{"formula": "Cd5Zn2Se7", "sg": "R3m", "case": "+0.5% biaxial strain in the (0001) plane", "xc": "HSE06", "lattice parameter a [Å]": 4.268, "lattice parameter c [Å]": 73.05, "ρ [g/cm3]": 5.385, "average distance from each atom to its closest neighbor [Å]": 2.579, "shortest Se nearest-neighbour distance [Å]": 2.463, "longest Se bond length in the first coordination shell [Å]": 2.659}
{"formula": "orthorhombic Zr2VGe6", "sg": "#21", "xc": "BLYP", "formation enthalpy [eV atom⁻¹]": -0.15}